{"formula": "FeSn2F11", "sg": "Ibam", "xc": "r²SCAN+U", "atomic volume [Å^3/atom]": 13}